Simulation summary

Task: estimate the HSE06 result for a Hf atom (bonded to 6 O at 1.92 to 2.41 Å; 2.5 Å from the defect's centre; 0.6 Å into the amorphous HfO2 from the interface) at an O vacancy with added NH (charge +6; 1.6 Å into the amorphous InGaZn4O7 from the interface) in a stack of amorphous InGaZn4O7 capped with amorphous HfO2 (remark: one small model of the interface; includes a wider rearrangement of the stack; an unsure alignment; atoms move off their sites; the passivant doesn't stay bonded at the defect).
Answer: ground-state IAO charge of Hf 1.48 e